According to HSE06 hybrid DFT, a vacancy of W beside O on Se's site in free-standing monolayer 2H-WSe2 (remark: a lower bound, as the guest's own compounds aren't counted; not checked against measurements) has an energy of formation when neutral, tungsten-rich, taking oxygen from O<sub>2</sub> gas of 3.25 eV and an energy of formation when neutral, selenium-rich, taking oxygen from O<sub>2</sub> gas of 2.27 eV.
At the HSE06 hybrid DFT level, chromium atom replacing selenium in a free-standing 2H-MoSe<sub>2</sub> monolayer (remark: a hybrid suits the metal reservoir poorly; not checked against measurements) shows a formation energy when neutral (from bcc Cr and solid Se) of 3.18 eV.